When rhombohedral Ce4ZrO10 (R-3m) is calculated with HSE06, the calculated E_gap is 3.32 eV.

We ran HSE06 on monoclinic C13H8ClCuN5O (P21/m) and found that its calculated E_gap is 3.43 eV.